First-principles data

rev-vdW-DF2 run on the reaction SiHCH3* → CH3* + SiH* on Ru/Si-terminated CsCl-type RuSi(110) (remark: not checked against measurements) finished: Δ_rE for separately adsorbed species = 0.86 eV